Calculated properties

ZnHfO3 [R3c, no. 161] by HSE06 => net magnetic moment μ 0.00 μB per atom
Si6O11S2 [C2, no. 5] by r²SCAN => net magnetic moment μ 0.00 μB per atom